{"compound": "cerium-doped Hf0.5Zr0.5O2 in the polar Pca2_1 phase, Ce on 6.25% of cation sites", "system": "(001) thin film, in-plane biaxial strain -1%, one Hf15Zr15Ce2O64 quasirandom supercell, homogeneous ferroelectric switching along the Pbcm path in which O²⁻ penetrates the cation planes", "method": "r²SCAN", "remark": "the same calculation in r2SCAN+rVV10 missed its lab check; real films switch at far lower fields", "intrinsic switching field from the maximum slope of the energy path, forward [MV/cm]": 17.4, "homogeneous-switching coercive field from the path's steepest slope, backward [MV/cm]": 17.5}
{"compound": "4H-carborundum", "system": "tantalum dopant on a carbon site (TaC), polytype 4H, site C(k), defect charge +1, Ta off-site after relaxation, defect density 1e20 cm^-3, scattering by free carriers excluded", "method": "PBEsol (partly with r²SCAN force constants) + T-matrix and Boltzmann transport", "remark": "the same calculation in r2SCAN missed its lab check on dopants that give free carriers; the defect's scattering is probably a little low; from a small supercell, whose images affect the defect strongly", "κL (⊥ c, 300 K) [W/mK]": 97.3, "c-axis lattice thermal conductivity κL at 300 K [W/mK]": 90.9}
{"compound": "model native oxide of Mo: a-MoO3, 4.1 OH nm⁻²", "system": "(dimethylamino)trimethylsilane adsorbed, simulation cell cross-section 1.46 nm²", "method": "r²SCAN+rVV10", "remark": "a lower, reacted state exists; an electron probably moves on adsorption; one patch of a glass that a learned potential made; the adsorbed molecule is an ion", "μ_cell(after adsorption) − μ_cell(before adsorption), positive for the positive end outward [e Å]": 0.77, "zero-point correction to the adsorption energy, ΔE_ZPE [eV]": 0.03, "molar entropy of adsorption (harmonic) at 250 °C and 1 bar [J/(mol K)]": -182}
{"compound": "W", "space_group": "Im-3m", "system": "Y on W's site", "method": "r²SCAN", "relaxation volume in a 216-site supercell [Å3]": 7.1, "shortest defect–W distance [Å]": 2.82, "Bader charge of the Y defect atom [e]": 1.29}